Within PBEsol, Cd3Pb3Se2Te4 (Cm) is found to have a calculated band gap of 0.74 eV.
Within HSE06, ordered Sr₂Zn₀.₅Cd₀.₅Pb₂OS₆ (No. 81) is found to have a calculated band gap of 1.96 eV.
intermetallic AgAuNiSn (No. 156) was studied in HISS+SOC, where its calculated band gap equals 0.00 eV.
Within HSE06, NbTe₄ (niobium telluride) (No. 124) (uniaxial [001] strain of +1.5%) is found to have a calculated band gap of 0.00 eV. Measurements on unstrained NbTe4 (P4/mcc) find a band gap of 0 eV (metallic, no gap).
AsCuPZr₂ (No. 156) (under 10 GPa) was studied in WC, where its calculated band gap equals 0.00 eV.
Within HSE06, F₂PdSSe₅ (No. 1) is found to have a calculated band gap of 1.78 eV.
Within HISS, intermetallic BaSr₂Cu₄ (No. 71) is found to have a calculated band gap of 0.00 eV.
Within HSE06, YLuSb (P4/nmm) is found to have a calculated band gap of 0.00 eV.